Calculated properties

Within PBEsol on HSE06 geometries, the H_i–Zn_Al complex in wurtzite aluminium nitride (charge +1, spin 1/2, about Cs symmetry, nucleus: N with 3 Al at 1.90 to 1.94 Å and 1 Zn at 2.04 Å, with the most spin) is found to have a ¹⁴N Fermi contact hyperfine constant of 6.70 MHz, a dipolar hyperfine coupling T of ¹⁴N (A∥ = A_iso + 2T) of 14.0 MHz, a quadrupolar coupling constant C_Q for nitrogen-14 of 3.12 MHz and a Voronoi spin population of the atom of 0.296 electrons.
Within HSE06 hybrid DFT, Nb_Ga in wurtzite gallium mononitride (charge +1, spin 1/2, about C1 symmetry, nucleus: N with 3 Ga at 1.97 to 1.98 Å and 1 Nb at 2.05 Å, 2.05 Å from the atom with the most spin) is found to have a ¹⁴N Fermi contact hyperfine constant of -3.23 MHz, a dipolar hyperfine coupling T of ¹⁴N (A∥ = A_iso + 2T) of 1.80 MHz, a quadrupolar coupling constant C_Q for nitrogen-14 of -0.97 MHz, an asymmetry parameter of the electric-field-gradient (EFG) tensor of 0.75, a Voronoi spin population of the atom of 0.043 electrons and a s-orbital spin population in the atom's PAW sphere of -0.001 electrons.